Computed values

## α-cristobalite SiO2(101) with a single-silanol density of 4.9 nm⁻², gain peak (mostly the antisymmetric N-C stretch of CH3 bonded to N) in the infrared difference spectrum (after less before, reacting groups only, field normal to the surface, 20 cm-1 line width) of the step La-O-H* + Hf(NMe2)4 → La-O-Hf(NMe2)3* + HNMe2 (earlier: LaCp3 binds at O-H and loses Cp as CpH, then H2O replaces the grafted group's Cp with OH, releasing CpH (twice)), 1.6 nm² per periodic cell
r2SCAN+rVV10 results
remark: such values missed their lab check in r2SCAN+rVV10; other bonds also changed, which the equation doesn't show; the product may have lower forms
harmonic wavenumber: 1179 cm-1